First-principles data

zinc-blende GaP, Ru substitutional on Ga, charge -1, spin 1, about C3v symmetry, nucleus: Ru with 4 P at 2.27 to 2.32 Å, part of the defect and with the most spin; PBEsol on HSE06 geometries (remark: not checked against measurements; the ground state is unsure); ¹⁰¹Ru nuclear quadrupole coupling constant e²qQ/h 157 MHz
monoclinic ZrO$_2$ [P2$_1$/c], Ru substitutional on Zr, charge +1, spin 3/2, about C1 symmetry, nucleus: Ru with 6 O at 1.87 to 2.06 Å, part of the defect and with the most spin; HSE (remark: not checked against measurements); ¹⁰¹Ru nuclear quadrupole coupling constant e²qQ/h 59.2 MHz; η 0.14